Relaxed structures from a DFT study of the ligand transfer F* + Sn(acac)2 → acac* + SnF(acac), which hands acac to a top Sn atom (originally bonded to 5 O and 1 F) on fluorinated rutile SnO2(110), with 9.3 F per nm²

They can include metastable forms and reference structures, such as a clean host or a free molecule. Learned potentials proposed many of the starting structures, and made any amorphous part.

A slab (C10F24H14O88Sn49), relaxed in r2SCAN+rVV10 with the first 78 atoms held:
185
Lattice="11.7086 0 0 4.0184 10.9974 0 0 0 32.5" pbc="T T F"
F 2.622 1.834 6.001
F 5.241 3.667 6.001
F 7.865 5.499 6.001
F 10.487 7.33 6.001
F 13.108 9.16 6.001
F 4.019 10.996 6
F 7.162 0.92 6.77
F 9.783 2.751 6.77
F 12.404 4.586 6.769
F 3.317 6.419 6.77
F 5.939 8.251 6.77
F 8.559 10.085 6.769
Sn 11.705 0.003 7.896
Sn 2.618 1.837 7.897
Sn 5.239 3.67 7.898
Sn 7.86 5.502 7.898
Sn 10.481 7.336 7.897
Sn 13.102 9.168 7.897
O 9.626 0.187 8.003
O 4.697 1.655 8.011
O 12.247 2.02 8.004
O 7.318 3.487 8.01
O 3.159 3.853 8.006
O 9.939 5.321 8.011
O 5.781 5.686 8.006
O 12.56 7.154 8.012
O 8.402 7.519 8.005
O 3.473 8.987 8.01
O 11.023 9.352 8.005
O 6.094 10.82 8.011
Sn 5.851 0.004 8.1
Sn 8.472 1.837 8.101
Sn 11.093 3.67 8.098
Sn 13.714 5.503 8.1
Sn 4.627 7.336 8.1
Sn 7.248 9.169 8.099
O 7.161 0.921 9.353
O 9.782 2.755 9.352
O 12.402 4.587 9.352
O 3.316 6.42 9.352
O 5.937 8.254 9.352
O 8.558 10.087 9.352
O 11.704 0.006 9.982
O 2.617 1.838 9.983
O 5.239 3.671 9.983
O 7.86 5.503 9.983
O 10.481 7.336 9.983
O 13.102 9.17 9.983
Sn 1.308 0.92 11.277
Sn 3.929 2.753 11.277
Sn 6.55 4.586 11.278
Sn 9.171 6.419 11.278
Sn 11.792 8.252 11.277
Sn 14.413 10.085 11.277
O 9.217 0.772 11.363
Sn 7.162 0.921 11.416
O 5.106 1.071 11.364
O 11.839 2.604 11.364
Sn 9.783 2.753 11.415
O 7.727 2.903 11.363
O 2.751 4.437 11.364
Sn 12.404 4.586 11.414
O 10.348 4.736 11.364
O 5.373 6.27 11.362
Sn 3.317 6.42 11.415
O 12.969 6.569 11.362
O 7.994 8.103 11.363
Sn 5.938 8.252 11.415
O 3.882 8.402 11.363
O 10.614 9.936 11.362
Sn 8.559 10.085 11.415
O 6.503 10.235 11.362
O 11.706 0.004 12.594
O 2.618 1.837 12.595
O 5.239 3.671 12.595
O 7.86 5.504 12.595
O 10.482 7.336 12.595
O 13.102 9.169 12.594
O 7.174 0.929 13.454
O 9.796 2.762 13.471
O 12.404 4.586 13.476
O 3.316 6.42 13.476
O 5.924 8.245 13.471
O 8.547 10.078 13.454
Sn 11.705 0.005 14.631
Sn 2.617 1.838 14.627
Sn 5.241 3.672 14.628
Sn 7.86 5.504 14.634
Sn 10.48 7.334 14.628
Sn 13.104 9.169 14.627
Sn 5.851 0.005 14.717
O 9.65 0.156 14.729
O 4.676 1.686 14.721
O 12.271 1.986 14.742
O 7.298 3.52 14.728
O 3.186 3.817 14.746
O 9.915 5.354 14.74
O 5.806 5.653 14.739
O 12.535 7.189 14.746
O 8.422 7.486 14.728
O 3.449 9.021 14.742
O 11.044 9.32 14.721
O 6.071 10.851 14.729
Sn 8.487 1.847 14.759
Sn 11.097 3.673 14.796
Sn 13.714 5.503 14.785
Sn 4.623 7.334 14.797
Sn 7.233 9.159 14.759
O 7.155 0.915 16.058
O 9.774 2.746 16.126
O 12.405 4.588 16.12
O 3.316 6.418 16.12
O 5.946 8.261 16.126
O 8.565 10.091 16.058
O 11.705 0.005 16.739
O 2.631 1.814 16.731
O 5.263 3.655 16.731
O 7.86 5.504 16.742
O 10.458 7.352 16.731
O 13.088 9.193 16.731
Sn 3.926 2.767 17.949
Sn 1.305 0.925 17.974
Sn 6.55 4.591 17.985
Sn 9.171 6.416 17.984
Sn 11.794 8.241 17.95
Sn 14.415 10.082 17.974
Sn 7.163 0.92 18.076
O 2.771 4.406 18.144
O 12.949 6.601 18.144
Sn 8.557 10.087 18.076
O 9.209 0.728 18.188
O 5.094 1.094 18.175
O 11.861 2.573 18.156
Sn 9.785 2.753 18.206
O 7.687 2.907 18.197
Sn 12.402 4.589 18.193
O 10.322 4.762 18.155
O 5.398 6.246 18.156
Sn 3.318 6.418 18.193
O 8.034 8.1 18.198
Sn 5.935 8.255 18.206
O 3.86 8.434 18.155
O 10.626 9.913 18.176
O 6.512 10.28 18.187
F 2.637 1.836 19.34
F 5.231 3.665 19.338
F 10.489 7.343 19.338
F 13.083 9.171 19.341
F 11.705 0.005 19.351
F 7.86 5.503 19.35
F 9.758 2.692 20.143
F 12.401 4.595 20.129
F 3.318 6.413 20.129
F 5.962 8.316 20.143
F 7.03 0.773 20.186
F 8.689 10.234 20.186
H 3.793 3.965 21.28
H 11.918 7.044 21.292
H 13.594 7.629 21.442
H 2.119 3.382 21.452
Sn 5.849 0.006 21.665
O 4.884 1.796 21.716
O 10.832 9.213 21.718
C 3.124 3.347 21.875
C 12.594 7.663 21.877
C 3.63 1.955 21.994
C 12.086 9.055 21.998
H 9.67 2.025 22.288
H 6.052 8.979 22.288
C 2.785 0.923 22.418
C 12.93 10.087 22.424
H 1.73 1.155 22.475
H 13.984 9.853 22.486
C 8.518 0.364 22.81
C 7.197 10.646 22.806
O 7.282 0.77 22.88
H 3.069 3.775 22.882
H 12.663 7.239 22.885
O 8.434 10.242 22.88
C 9.521 1.397 23.176
C 6.195 9.614 23.173
H 5.236 10.051 23.443
H 10.476 0.958 23.455
H 9.138 2.032 23.973
H 6.574 8.984 23.977

A slab (C10F24H14O88Sn49), relaxed in r2SCAN+rVV10 with the first 78 atoms held:
185
Lattice="11.7086 0 0 4.0184 10.9974 0 0 0 32.5" pbc="T T F"
F 2.622 1.834 6.001
F 5.241 3.667 6.001
F 7.865 5.499 6.001
F 10.487 7.33 6.001
F 13.108 9.16 6.001
F 4.019 10.996 6
F 7.162 0.92 6.77
F 9.783 2.751 6.77
F 12.404 4.586 6.769
F 3.317 6.419 6.77
F 5.939 8.251 6.77
F 8.559 10.085 6.769
Sn 11.705 0.003 7.896
Sn 2.618 1.837 7.897
Sn 5.239 3.67 7.898
Sn 7.86 5.502 7.898
Sn 10.481 7.336 7.897
Sn 13.102 9.168 7.897
O 9.626 0.187 8.003
O 4.697 1.655 8.011
O 12.247 2.02 8.004
O 7.318 3.487 8.01
O 3.159 3.853 8.006
O 9.939 5.321 8.011
O 5.781 5.686 8.006
O 12.56 7.154 8.012
O 8.402 7.519 8.005
O 3.473 8.987 8.01
O 11.023 9.352 8.005
O 6.094 10.82 8.011
Sn 5.851 0.004 8.1
Sn 8.472 1.837 8.101
Sn 11.093 3.67 8.098
Sn 13.714 5.503 8.1
Sn 4.627 7.336 8.1
Sn 7.248 9.169 8.099
O 7.161 0.921 9.353
O 9.782 2.755 9.352
O 12.402 4.587 9.352
O 3.316 6.42 9.352
O 5.937 8.254 9.352
O 8.558 10.087 9.352
O 11.704 0.006 9.982
O 2.617 1.838 9.983
O 5.239 3.671 9.983
O 7.86 5.503 9.983
O 10.481 7.336 9.983
O 13.102 9.17 9.983
Sn 1.308 0.92 11.277
Sn 3.929 2.753 11.277
Sn 6.55 4.586 11.278
Sn 9.171 6.419 11.278
Sn 11.792 8.252 11.277
Sn 14.413 10.085 11.277
O 9.217 0.772 11.363
Sn 7.162 0.921 11.416
O 5.106 1.071 11.364
O 11.839 2.604 11.364
Sn 9.783 2.753 11.415
O 7.727 2.903 11.363
O 2.751 4.437 11.364
Sn 12.404 4.586 11.414
O 10.348 4.736 11.364
O 5.373 6.27 11.362
Sn 3.317 6.42 11.415
O 12.969 6.569 11.362
O 7.994 8.103 11.363
Sn 5.938 8.252 11.415
O 3.882 8.402 11.363
O 10.614 9.936 11.362
Sn 8.559 10.085 11.415
O 6.503 10.235 11.362
O 11.706 0.004 12.594
O 2.618 1.837 12.595
O 5.239 3.671 12.595
O 7.86 5.504 12.595
O 10.482 7.336 12.595
O 13.102 9.169 12.594
O 7.174 0.928 13.454
O 9.796 2.761 13.47
O 12.405 4.586 13.476
O 3.316 6.42 13.476
O 5.925 8.245 13.47
O 8.547 10.078 13.453
Sn 11.706 0.004 14.631
Sn 2.617 1.837 14.628
Sn 5.241 3.672 14.628
Sn 7.86 5.503 14.634
Sn 10.48 7.334 14.628
Sn 13.104 9.169 14.628
Sn 5.851 0.004 14.716
O 9.65 0.156 14.728
O 4.676 1.686 14.72
O 12.271 1.986 14.741
O 7.299 3.52 14.726
O 3.186 3.817 14.746
O 9.915 5.353 14.738
O 5.806 5.653 14.739
O 12.535 7.189 14.745
O 8.422 7.486 14.727
O 3.449 9.02 14.741
O 11.045 9.32 14.72
O 6.071 10.85 14.728
Sn 8.488 1.847 14.759
Sn 11.098 3.673 14.796
Sn 13.715 5.503 14.786
Sn 4.623 7.333 14.796
Sn 7.233 9.159 14.759
O 7.155 0.916 16.057
O 9.775 2.746 16.125
O 12.404 4.589 16.119
O 3.316 6.418 16.119
O 5.946 8.261 16.126
O 8.566 10.09 16.057
O 11.706 0.004 16.739
O 2.632 1.813 16.73
O 5.264 3.655 16.73
O 7.861 5.503 16.742
O 10.458 7.351 16.73
O 13.089 9.192 16.731
Sn 3.927 2.766 17.948
Sn 11.795 8.24 17.95
Sn 1.305 0.924 17.974
Sn 6.55 4.591 17.985
Sn 9.171 6.414 17.984
Sn 14.416 10.081 17.974
Sn 7.163 0.92 18.074
O 2.771 4.405 18.141
O 12.95 6.6 18.142
Sn 8.558 10.086 18.075
O 9.209 0.727 18.186
O 5.094 1.093 18.174
O 11.861 2.572 18.155
Sn 9.785 2.752 18.206
O 7.687 2.907 18.197
Sn 12.402 4.588 18.193
O 10.323 4.76 18.156
O 5.399 6.246 18.155
Sn 3.319 6.417 18.193
O 8.034 8.099 18.197
Sn 5.936 8.254 18.206
O 3.86 8.433 18.158
O 10.627 9.913 18.175
O 6.512 10.279 18.187
F 2.639 1.836 19.34
F 5.231 3.665 19.338
F 10.49 7.341 19.338
F 13.082 9.171 19.34
F 11.706 0.004 19.352
F 7.86 5.503 19.351
F 9.756 2.687 20.144
F 12.4 4.596 20.129
F 3.322 6.404 20.129
F 5.966 8.317 20.144
F 7.029 0.779 20.185
F 8.693 10.231 20.186
H 3.713 3.92 21.225
H 11.971 7.064 21.26
H 2.058 3.329 21.517
H 13.637 7.661 21.457
Sn 5.854 0.004 21.663
O 4.87 1.783 21.717
O 10.851 9.219 21.709
C 3.088 3.309 21.873
C 12.627 7.684 21.867
C 3.613 1.924 21.991
C 12.107 9.071 21.989
H 9.636 2.071 22.294
H 6.098 8.917 22.297
C 2.78 0.882 22.415
C 12.943 10.107 22.417
H 1.723 1.102 22.47
H 13.999 9.881 22.475
C 8.522 0.382 22.804
C 7.208 10.611 22.805
O 7.283 0.777 22.878
H 3.103 3.76 22.872
H 12.67 7.248 22.872
O 8.449 10.223 22.882
C 9.518 1.42 23.171
C 6.218 9.568 23.174
H 10.487 0.989 23.415
H 5.249 9.994 23.424
H 9.146 2.03 23.993
H 6.596 8.958 23.994

A slab (C10F24H14O88Sn49), relaxed in r2SCAN+rVV10 with the first 78 atoms held:
185
Lattice="11.7086 0 0 4.0184 10.9974 0 0 0 32.5" pbc="T T F"
F 2.622 1.834 6.001
F 5.241 3.667 6.001
F 7.865 5.499 6.001
F 10.487 7.33 6.001
F 13.108 9.16 6.001
F 4.019 10.996 6
F 7.162 0.92 6.77
F 9.783 2.751 6.77
F 12.404 4.586 6.769
F 3.317 6.419 6.77
F 5.939 8.251 6.77
F 8.559 10.085 6.769
Sn 11.705 0.003 7.896
Sn 2.618 1.837 7.897
Sn 5.239 3.67 7.898
Sn 7.86 5.502 7.898
Sn 10.481 7.336 7.897
Sn 13.102 9.168 7.897
O 9.626 0.187 8.003
O 4.697 1.655 8.011
O 12.247 2.02 8.004
O 7.318 3.487 8.01
O 3.159 3.853 8.006
O 9.939 5.321 8.011
O 5.781 5.686 8.006
O 12.56 7.154 8.012
O 8.402 7.519 8.005
O 3.473 8.987 8.01
O 11.023 9.352 8.005
O 6.094 10.82 8.011
Sn 5.851 0.004 8.1
Sn 8.472 1.837 8.101
Sn 11.093 3.67 8.098
Sn 13.714 5.503 8.1
Sn 4.627 7.336 8.1
Sn 7.248 9.169 8.099
O 7.161 0.921 9.353
O 9.782 2.755 9.352
O 12.402 4.587 9.352
O 3.316 6.42 9.352
O 5.937 8.254 9.352
O 8.558 10.087 9.352
O 11.704 0.006 9.982
O 2.617 1.838 9.983
O 5.239 3.671 9.983
O 7.86 5.503 9.983
O 10.481 7.336 9.983
O 13.102 9.17 9.983
Sn 1.308 0.92 11.277
Sn 3.929 2.753 11.277
Sn 6.55 4.586 11.278
Sn 9.171 6.419 11.278
Sn 11.792 8.252 11.277
Sn 14.413 10.085 11.277
O 9.217 0.772 11.363
Sn 7.162 0.921 11.416
O 5.106 1.071 11.364
O 11.839 2.604 11.364
Sn 9.783 2.753 11.415
O 7.727 2.903 11.363
O 2.751 4.437 11.364
Sn 12.404 4.586 11.414
O 10.348 4.736 11.364
O 5.373 6.27 11.362
Sn 3.317 6.42 11.415
O 12.969 6.569 11.362
O 7.994 8.103 11.363
Sn 5.938 8.252 11.415
O 3.882 8.402 11.363
O 10.614 9.936 11.362
Sn 8.559 10.085 11.415
O 6.503 10.235 11.362
O 11.706 0.004 12.594
O 2.618 1.837 12.595
O 5.239 3.671 12.595
O 7.86 5.504 12.595
O 10.482 7.336 12.595
O 13.102 9.169 12.594
O 7.161 0.922 13.476
O 9.769 2.746 13.47
O 12.392 4.579 13.453
O 3.329 6.428 13.453
O 5.951 8.26 13.47
O 8.559 10.085 13.476
Sn 11.705 0.005 14.634
Sn 2.616 1.835 14.628
Sn 5.24 3.67 14.628
Sn 7.86 5.503 14.632
Sn 10.48 7.336 14.628
Sn 13.104 9.171 14.628
O 9.651 0.154 14.738
O 4.671 1.691 14.746
O 12.267 1.988 14.726
O 7.294 3.522 14.742
O 3.181 3.822 14.72
O 9.916 5.352 14.728
Sn 13.714 5.503 14.716
O 5.804 5.655 14.728
O 12.54 7.185 14.72
O 8.426 7.485 14.741
O 3.453 9.019 14.727
O 11.049 9.316 14.745
O 6.07 10.852 14.739
Sn 5.851 0.005 14.786
Sn 8.468 1.835 14.797
Sn 11.078 3.66 14.758
Sn 4.642 7.346 14.759
Sn 7.252 9.172 14.796
O 7.161 0.919 16.12
O 9.791 2.762 16.125
O 12.411 4.592 16.057
O 3.31 6.415 16.057
O 5.929 8.245 16.125
O 8.559 10.087 16.119
O 11.705 0.005 16.742
O 2.594 1.853 16.73
O 5.225 3.694 16.731
O 7.86 5.504 16.739
O 10.495 7.313 16.73
O 13.126 9.154 16.729
Sn 3.93 2.742 17.95
Sn 11.79 8.265 17.948
Sn 1.307 0.917 17.985
Sn 6.552 4.583 17.975
Sn 9.168 6.424 17.974
Sn 14.413 10.091 17.984
O 5.086 1.102 18.142
Sn 12.403 4.588 18.074
Sn 3.317 6.419 18.075
O 10.634 9.904 18.142
O 9.243 0.747 18.154
Sn 7.163 0.919 18.193
O 11.879 2.601 18.197
Sn 9.78 2.756 18.206
O 7.705 2.935 18.155
O 2.763 4.415 18.175
O 10.357 4.781 18.187
O 5.363 6.226 18.186
O 12.957 6.593 18.174
O 8.015 8.072 18.156
Sn 5.94 8.251 18.206
O 3.842 8.406 18.196
Sn 8.557 10.088 18.193
O 6.477 10.26 18.155
F 11.705 0.004 19.35
F 2.626 1.844 19.338
F 5.219 3.672 19.341
F 10.501 7.335 19.34
F 13.095 9.164 19.337
F 7.86 5.503 19.352
F 7.166 0.908 20.129
F 9.809 2.818 20.143
F 5.911 8.187 20.143
F 8.554 10.099 20.128
F 12.537 4.733 20.185
F 3.181 6.279 20.186
H 4.157 1.603 21.213
H 11.596 9.44 21.24
H 5.808 2.188 21.541
H 9.934 8.854 21.504
O 2.989 3.732 21.72
Sn 13.711 5.509 21.664
O 12.732 7.292 21.713
C 4.771 2.207 21.877
C 10.959 8.827 21.875
C 4.247 3.592 21.996
C 11.476 7.439 21.991
H 9.924 3.444 22.292
H 5.79 7.586 22.298
C 5.078 4.634 22.42
C 10.639 6.401 22.415
H 6.135 4.416 22.477
H 9.583 6.626 22.471
C 11.043 5.13 22.804
C 4.667 5.903 22.81
H 4.734 1.748 22.871
O 12.283 4.736 22.879
O 3.426 6.29 22.882
H 10.961 9.27 22.878
C 10.049 4.091 23.171
C 5.656 6.947 23.181
H 9.082 4.521 23.425
H 6.62 6.52 23.45
H 10.425 3.475 23.987
H 5.268 7.568 23.987

A slab (C5F23H7O86Sn48), relaxed in r2SCAN+rVV10 with the first 78 atoms held:
169
Lattice="11.7086 0 0 4.0184 10.9974 0 0 0 32.5" pbc="T T F"
F 2.622 1.834 6.001
F 5.241 3.667 6.001
F 7.865 5.499 6.001
F 10.487 7.33 6.001
F 13.108 9.16 6.001
F 4.019 10.996 6
F 7.162 0.92 6.77
F 9.783 2.751 6.77
F 12.404 4.586 6.769
F 3.317 6.419 6.77
F 5.939 8.251 6.77
F 8.559 10.085 6.769
Sn 11.705 0.003 7.896
Sn 2.618 1.837 7.897
Sn 5.239 3.67 7.898
Sn 7.86 5.502 7.898
Sn 10.481 7.336 7.897
Sn 13.102 9.168 7.897
O 9.626 0.187 8.003
O 4.697 1.655 8.011
O 12.247 2.02 8.004
O 7.318 3.487 8.01
O 3.159 3.853 8.006
O 9.939 5.321 8.011
O 5.781 5.686 8.006
O 12.56 7.154 8.012
O 8.402 7.519 8.005
O 3.473 8.987 8.01
O 11.023 9.352 8.005
O 6.094 10.82 8.011
Sn 5.851 0.004 8.1
Sn 8.472 1.837 8.101
Sn 11.093 3.67 8.098
Sn 13.714 5.503 8.1
Sn 4.627 7.336 8.1
Sn 7.248 9.169 8.099
O 7.161 0.921 9.353
O 9.782 2.755 9.352
O 12.402 4.587 9.352
O 3.316 6.42 9.352
O 5.937 8.254 9.352
O 8.558 10.087 9.352
O 11.704 0.006 9.982
O 2.617 1.838 9.983
O 5.239 3.671 9.983
O 7.86 5.503 9.983
O 10.481 7.336 9.983
O 13.102 9.17 9.983
Sn 1.308 0.92 11.277
Sn 3.929 2.753 11.277
Sn 6.55 4.586 11.278
Sn 9.171 6.419 11.278
Sn 11.792 8.252 11.277
Sn 14.413 10.085 11.277
O 9.217 0.772 11.363
Sn 7.162 0.921 11.416
O 5.106 1.071 11.364
O 11.839 2.604 11.364
Sn 9.783 2.753 11.415
O 7.727 2.903 11.363
O 2.751 4.437 11.364
Sn 12.404 4.586 11.414
O 10.348 4.736 11.364
O 5.373 6.27 11.362
Sn 3.317 6.42 11.415
O 12.969 6.569 11.362
O 7.994 8.103 11.363
Sn 5.938 8.252 11.415
O 3.882 8.402 11.363
O 10.614 9.936 11.362
Sn 8.559 10.085 11.415
O 6.503 10.235 11.362
O 11.706 0.004 12.594
O 2.618 1.837 12.595
O 5.239 3.671 12.595
O 7.86 5.504 12.595
O 10.482 7.336 12.595
O 13.102 9.169 12.594
O 7.161 0.92 13.447
O 5.926 8.249 13.447
O 8.562 10.088 13.443
O 9.789 2.759 13.454
O 12.399 4.585 13.456
O 3.319 6.422 13.455
Sn 11.702 0.012 14.615
Sn 2.621 1.833 14.629
Sn 5.241 3.669 14.629
Sn 7.858 5.509 14.621
O 9.644 0.146 14.703
O 4.675 1.69 14.679
O 12.274 1.993 14.677
O 7.298 3.527 14.673
O 3.184 3.816 14.686
O 9.918 5.356 14.72
O 5.801 5.651 14.681
O 12.544 7.181 14.67
Sn 10.496 7.341 14.669
O 8.439 7.486 14.702
O 3.443 9.023 14.727
Sn 7.245 9.168 14.739
Sn 13.089 9.162 14.665
O 11.041 9.323 14.667
O 6.063 10.852 14.668
Sn 5.853 0.005 14.772
Sn 8.471 1.841 14.751
Sn 11.096 3.671 14.782
Sn 13.715 5.498 14.764
Sn 4.623 7.334 14.782
O 7.154 0.965 16.044
O 5.978 8.224 16.04
O 8.507 10.125 16.028
O 9.791 2.717 16.063
O 12.415 4.584 16.076
O 3.312 6.396 16.066
O 11.722 0.055 16.669
O 2.621 1.846 16.698
O 5.238 3.668 16.695
O 7.845 5.475 16.679
O 10.546 7.352 16.756
O 13.053 9.141 16.756
O 10.583 9.943 17.766
Sn 3.924 2.77 17.946
Sn 6.554 4.562 17.949
Sn 9.182 6.387 17.879
O 3.95 8.409 17.896
Sn 14.47 10.057 17.854
Sn 1.326 0.922 17.954
O 10.314 4.706 18.004
O 8.037 8.062 18.021
O 6.484 10.261 18.034
O 9.228 0.693 18.099
Sn 7.155 0.883 18.126
O 5.084 1.124 18.059
O 11.872 2.564 18.083
Sn 9.79 2.712 18.141
O 7.701 2.896 18.062
O 2.768 4.419 18.088
O 5.402 6.207 18.063
Sn 3.312 6.446 18.148
O 12.934 6.615 18.12
Sn 5.977 8.219 18.125
Sn 8.55 10.092 18.098
Sn 12.389 4.603 18.161
Sn 11.771 8.301 18.202
F 4.041 10.979 19.246
F 2.633 1.836 19.292
F 5.242 3.663 19.297
F 7.873 5.471 19.255
F 10.385 7.083 19.327
F 13.593 9.024 19.294
F 5.945 8.252 20.031
O 11.342 9.322 19.988
F 8.591 10.104 20.007
O 7.01 1.063 20.133
F 9.741 2.7 20.058
F 12.349 4.593 20.07
F 3.329 6.496 20.057
C 11.771 9.345 21.192
C 7.397 0.812 21.339
H 13.13 7.721 21.316
H 11.469 7.317 21.711
C 12.235 8.086 21.831
H 8.25 2.665 21.85
C 11.762 10.568 21.872
H 6.51 2.581 22.094
C 7.44 2.024 22.209
H 12.467 8.22 22.884
H 12.051 10.557 22.913
H 7.603 1.779 23.255
